DFT results

According to r2SCAN, tetragonal ordered Ta0.8Nb0.2Ir (101) in P4/mmm (11.3 Å thick) has a mean distance to the nearest neighbour of 2.680 Å, a distance between the film's outermost nuclei of 10.59 Å and a shortest distance between two atoms of 2.611 Å.